Simulation summary

Sc5RhPd4 (space group P4/mmm), (101) surface, 12.8 Å film / r2SCAN+SOC (remark: doubtful: it includes the strain energy of another functional's geometry) / surface energy: 1.7 J/m²
CoNi3Cu4 (space group P-4m2), Mn substituting for Co, 1 in 4 / r2SCAN / lattice constant a: 3.561 Å / lattice constant c: 7.006 Å / mean distance from the doped site to its 12 nearest neighbours: 2.531 Å / change in volume per atom: 0.554 %
Rb2HOBr (0 1 0) (space group P21/m, no. 11), 11.0 Å film / PBEsol / surface energy: 0.2 J/m²
Ti6NO2 (11-20) (space group P-31m, no. 162), 7.7 Å film / r2SCAN+D3(BJ) / work function: 3.5 eV
Sb2SSeTe, Pb dopant on a Sb site (PbSb) (site 4 of 6) in a sheet, 1 in 18 / PBEsol / substitution energy: -0.1 eV
Pd4Cu3Ga2 (space group P-3m1, no. 164) / HISS / density of states within about 0.2 eV of the Fermi level: 0.158 states/eV per atom
Au2CuIn (1 0 0) (space group I4/mmm, no. 139), 8.3 Å film / r2SCAN / mean distance to the nearest neighbour: 2.735 Å / distance between the film's outermost nuclei: 7.289 Å / shortest distance between two atoms: 2.672 Å
Cu4Zn2SiGeS8 (space group Amm2, no. 38) / MACE-MPA-0 (machine-learned potential) / bulk modulus: 76 GPa
InGa3Al2N6 (10-10) (space group P31m, no. 157), 4.8 Å film / MVS / electron affinity: 3.8 eV
TiPt2Al (space group P4/mmm), (110) surface, 6.0 Å film / MS-B86bl (remark: doubtful) / density of states within about 0.2 eV of the Fermi level: 0.785 states/eV per atom
ZrRhCuSi2 (1 0 0) (space group I-4m2, no. 119), 3.7 Å film / r2SCAN / mean distance to the nearest neighbour: 2.345 Å / distance between the film's outermost nuclei: 2.864 Å / shortest distance between two atoms: 2.273 Å
TaCu5, (101) film, about 10 Å thick ({301} on the underlying tetragonal axes), with Pt for the outermost Cu / rev-vdW-DF2 / density of states within about 0.2 eV of the Fermi level: 0.488 states/eV per atom
Ti4InSnC2 (space group P-6m2, no. 187), Mg dopant on an In site (MgIn), 1 in 4 / r2SCAN / density of states within about 0.4 eV of the Fermi level: 0.408 states/eV per atom
Zr3IrGa5 (space group P-62m), (10-10) surface, 11.5 Å film / r2SCAN / density of states within about 0.2 eV of the Fermi level: 0.241 states/eV per atom
FeBiO4 (space group Cmmm, no. 65) / HSE12 / net moment: 0.8 μB per atom
SrPd2Ge2 (1 0 0) (space group I4/mmm, no. 139), 4.4 Å film / r2SCAN / density of states within about 0.2 eV of the Fermi level: 0.659 states/eV per atom
chalcopyrite-type zinc germanium phosphide / PBEsol / energy of formation: -0.2 eV per atom [lab value: formation enthalpy -96.7 kJ/mol]
RuPt4Al2 (space group I4mm, no. 107) / rev-vdW-DF2 / computed band gap: 0.0 eV
Ga2MnWO8 (space group Cmmm), neutral O interstitial, 24-atom cell / PBEsol / net spin moment of the cell: 6 μB / largest spin moment on one atom: 2.454 μB
CsRb4CuSb2 (space group R-3m) / PBEsol / volume: 39 Å³ per atom
Y4Sb2PBi (space group P4/mmm) / N12-SX / computed band gap: 0.0 eV
Fe2Pd6Ag (1 0 0) (space group C2/m, no. 12), 8.1 Å film / LDA (remark: doubtful: it includes the strain energy of another functional's geometry) / surface energy: 2.2 J/m²
WRuGe2 (space group Fm-3m, no. 225), neutral antisite W on the Ru sublattice (WRu), 32-atom cell, from the pure elements / HSE06 (remark: doubtful: it includes the strain energy of another functional's geometry) / defect formation energy: -0.1 eV
Zr2IrZn (space group P21/m, no. 11) / SG4 / density of states within about 0.2 eV of the Fermi level: 0.517 states/eV per atom